Computed values

| compound | space group | method | result |
|---|---|---|---|
| AgZnF4 | P2_1/c | r2SCAN | mean Bader charge (Ag) 1.29 e; mean Bader charge (Zn) 1.55 e; mean Bader charge (F) -0.71 e |
| C4H8B8N2 | C2/c | HSE06 | calculated least direct gap 5.80 eV; calculated band gap with spin-orbit coupling 5.65 eV |